At the PBEsol level, LiSrTiH<sub>6</sub> (F-43m) shows a magnetic moment per atom of 0.11 Bohr magnetons per atom.

At the PBEsol level, HfWSi<sub>4</sub> (Amm2) (lattice fixed to that of TiWSi<sub>4</sub>) shows an electronic DOS in a window of about ±0.2 eV centered on the Fermi energy of 0.419 states/eV per atom.